Calculated properties

| crystal | case | functional | remark | result |
|---|---|---|---|---|
| Ru(0001) with a quarter monolayer of atomic oxygen adsorbed at hcp hollows in a (2×2) arrangement | surface Ru atom (bonded to 9 Ru, and to 2 C of the adsorbate; 1.0 Å below the adsorbate-free surface's top heavy atom) beside intact adsorbed 1,3-dimethylimidazol-2-ylidene, adsorbed at a surface density of 0.99 × 10¹⁴ per cm² | RPBE ΔSCF on r²SCAN+rVV10 geometries | its lab check passed, but had no case like this; a bond of the surface opens | Ru 3d5/2 BE (vs. EF, one-point calibration to experiment) 279.91 eV; Ru 3d5/2 core-level shift with respect to the substrate line -0.09 eV |
| bare (110) face of RuAl | surface Ru atom (bonded to 6 Al and 4 Ru, and to 2 Cl of the adsorbate; 0.2 Å above the adsorbate-free surface's top heavy atom) beside reacted NbCl5 (split into Cl3Nb (on Al and Ru) and 2 × Cl (on Al and Ru)), adsorbed at a surface density of 1.00 × 10¹⁴ per cm² | RPBE ΔSCF on r²SCAN+rVV10 geometries | its lab check passed, but had no case like this; its calibration, in a metal, may not carry over; other products may be lower | Ru 3d5/2 BE (vs. EF, one-point calibration to experiment) 278.86 eV |